Calculated properties

We ran r²SCAN on the gadolinium palladium phosphide Gd₃Pd₇P₄ (space group C2/m) and found that its number of electrons in occupied 5d states per Gd atom is 2.1, its occupied Gd 5d band center relative to the Fermi level is -3.13 eV, its number of electrons in occupied 4f states per Gd atom is 7.1, its occupied Gd 4f band center relative to the Fermi level is -5.17 eV, its number of electrons in occupied 4d states per Pd atom is 9.2 and its occupied Pd 4d band center relative to the Fermi level is -3.42 eV.